[r2SCAN+rVV10] tetragonal KNbO₃(001) thin film (space group P4mm) with rhodium (001) top and bottom electrodes shorted together, 16 cation planes thick, ending in NbO2 below and KO above, fcc Rh strained to fit the film, abrupt single-domain model, polarized toward the top interface, reached by spontaneous reversal from the opposite polarity, at the interface that the polarization points away from (remark: not checked against measurements): O(film)–Rh(electrode) contacts per unit interface area = 12.7 per nm², minimum distance between O in the film and Rh in the electrode = 2.07 Å, average O–Rh contact length (O in the film, Rh in the electrode) = 2.07 Å, Nb(film)–Rh(electrode) contacts per unit interface area = 25.4 per nm², minimum distance between Nb in the film and Rh in the electrode = 2.90 Å, average Nb–Rh contact length (Nb in the film, Rh in the electrode) = 2.91 Å